Calculated properties

WTiO4 (I-4m2), (100) surface, 7.8 Å film by DFT (PBEsol) (remark: doubtful) => density of states N(E) averaged over approximately EF ± 0.2 eV 0.133 states/eV per atom
W, (110) film, about 11 Å thick, with Ti for the outermost W by DFT (PBEsol) => density of states N(E) averaged over approximately EF ± 0.2 eV 1.167 states/eV per atom, spin polarisation in the vicinity of the Fermi level -3.25 %, highest spin moment of any atom 0.244 Bohr magnetons
PdNiSi2 (Pmc21), (010) surface, 5.8 Å film by DFT-LDA => density of states N(E) averaged over approximately EF ± 0.2 eV 0.527 states/eV per atom
(110)-oriented AgSe surface (F4̄3m), 8.4 Å film by DFT (PBE) => density of states N(E) averaged over approximately EF ± 0.2 eV 0.916 states/eV per atom
(111)-oriented TaRu₃ surface (Pm3̄m), 8.9 Å film by DFT (PBEsol) => density of states N(E) averaged over approximately EF ± 0.2 eV 1.036 states/eV per atom
(100)-oriented TiNbSi₂ surface (Immm), 5.4 Å film by DFT (PBE) => density of states N(E) averaged over approximately EF ± 0.2 eV 0.896 states/eV per atom
BaSi2 (P6/mmm), (11-20) surface, 6.2 Å film by PBE+D3 => density of states N(E) averaged over approximately EF ± 0.2 eV 0.424 states/eV per atom
(111)-oriented PdMg₃ surface (Pm3̄m), 12.0 Å film by DFT (PBE) (remark: doubtful) => density of states N(E) averaged over approximately EF ± 0.2 eV 0.470 states/eV per atom
C49 TiSi2 (Cmcm), (001) surface, 8.9 Å film by DFT (PBEsol) (remark: doubtful) => density of states N(E) averaged over approximately EF ± 0.2 eV 0.356 states/eV per atom
ordered ThSi₀.₅Ge₀.₅, slab model of the (010) surface, about 12 Å thick (on the ordered crystal's own axes), with Sc for the outermost Th by r2SCAN meta-GGA => density of states N(E) averaged over approximately EF ± 0.2 eV 0.772 states/eV per atom
MnFe (P4/mmm) by DFT-LDA (remark: doubtful) => density of states N(E) averaged over approximately EF ± 0.2 eV 1.460 states/eV per atom, average Fermi velocity 3.267 10⁵ m/s
(010)-oriented Zr₄CN surface (Cmmm), 3.8 Å film by DFT (PBEsol) => density of states N(E) averaged over approximately EF ± 0.2 eV 0.976 states/eV per atom